| Crystal | Space group | Case | Method | d_NN(Ga–O) at q = 0 [angstrom] | Distance of the Ga atom from the lattice site, charge 0 [angstrom] | d_NN(Ga–O) at q = -1 [angstrom] | Distance of the Ga atom from the lattice site, charge -1 [angstrom] |
|---|---|---|---|---|---|---|---|
| ZrSiO4 | I41/amd | Ga on Si's site | DFT-r2SCAN | 1.76 | 0.17 | 1.79 | 0.00 |